Computed values

Within optB88-vdW//r2SCAN+rVV10, the reaction [C6H4N3]* + MoCl5 → Cl* + [C6H4N3]MoCl4 at a full inhibitor layer of benzotriazole (bound by benzotriazole + OH* → C6H4N3* + H2O; 2.1 per nm²), less one molecule per cell, on amorphous SiO2 with 4.1 OH per 100 Å² of surface (slab cell with a surface area of 1.45 nm²) (remark: not checked against measurements; from a constrained structure, not a true saddle; one patch of a glass that a learned potential made; the reference layer relaxed to a lower form; the slab has a lower form) is found to have a ΔE‡ relative to the separated reactants of 0.70 eV and an activation energy E_a referenced to the adsorbed state of 1.79 eV.